According to r²SCAN, ZrMoP (P4/nmm) has a net magnetization of 0.0 Bohr magnetons per atom.
At the r²SCAN level, Sc<sub>3</sub>Mg<sub>4</sub>Al (Im-3m) shows a net magnetization of 0.0 Bohr magnetons per atom.